Task: estimate the DFT (LDA) result for SrZrTeO6 (P312, no. 149).
Answer: calculated band gap Eg 2.55 eV

Task: estimate the PBEsol+D3 result for BiOF (R-3m).
Answer: electron band mass 0.57 m₀

Task: estimate the PET-OMat-S (machine-learned potential) result for Al6N2P3As (Cm, no. 8).
Answer: min. optical phonon freq. at Γ (imag. as negative) 111.4 cm-1

Q: What does vdW-DF-cx give for PdNb2Se6 (C2/m) (+1.5% biaxial strain in the (100) plane, other dimensions held)?
A: The density of states within about 0.2 eV of the Fermi energy is 0.574 states/eV per atom.

Q: What does TASK give for B2PAs (I-42d) (+1.6% uniaxial strain along [001])?
A: The electron band mass is 0.28 m₀.

Task: estimate the DFT (r2SCAN) result for Sc3Zn2Si4 (C2/m, no. 12).
Answer: V/N 16.8 Å3/atom

Task: estimate the SevenNet-0 (machine-learned potential) result for Eu2GeN2O2 (P-3m1, no. 164).
Answer: C44 1.17 GPa and ν_VRH 0.427

Q: What does rev-vdW-DF2 give for Sn3Se5Te (Cm)?
A: The ⟨d⟩ from the Sn site to its 6 NNs is 2.900 Å.

Task: estimate the DFT (PBEsol) result for Zr5Tl (Amm2, no. 38).
Answer: density of states within about 0.2 eV of the Fermi energy 1.154 states/eV per atom and structural energy difference relative to the Cmmm form 65.34 meV per atom

Task: estimate the DFT (PBEsol) result for Ti3MoCu3 (R3m, no. 160).
Answer: density of states within about 0.2 eV of the Fermi energy 0.977 states/eV per atom

Task: estimate the PET-OMat-S (machine-learned potential) result for Au2In4Sn (I4mm, no. 107).
Answer: formation energy per atom -0.08 eV/atom

Task: estimate the hybrid DFT (HSE06) result for a sheet of ScGeBiTe4 (+3% biaxial strain in its plane).
Answer: average nearest-neighbor distance 2.983 Å, vertical height h between the lowest and highest atoms 10.32 Å, shortest Sc nearest-neighbour distance 2.876 Å and maximum distance from Sc to its first-shell neighbors 3.132 Å

Q: What does r2SCAN+rVV10 give for PbS (Cmcm, no. 63) (under 2 GPa)?
A: The length of lattice vector a is 4.079 Å, the unit cell dimension b is 11.46 Å, the unit-cell edge length c is 4.235 Å, the volumetric mass density is 8.026 g cm⁻³, the average nearest-neighbor distance is 2.678 Å and the shortest Pb nearest-neighbour distance is 2.678 Å.
In the lab, PbS (Fm-3m) at ambient pressure shows a density of 7.5 g/cm³ (300 K).

Q: What does HSE06+D3(BJ) give for TaSn2S3Se3 (P3m1, no. 156) (lattice fixed to that of TaPt2S3Se3)?
A: The density of states within about 0.2 eV of the Fermi energy is 0.165 states/eV per atom.

Task: estimate the DFT (r2SCAN) result for MgBe3Se4 (P-43m, no. 215).
Answer: formation energy per atom -1.00 eV/atom

Task: estimate the HSE06+BSE result for SiO2 (P6_322, no. 182) (uniaxial [11-20] strain of -0.8%).
Answer: 50th-percentile optical transition energy 11.28 eV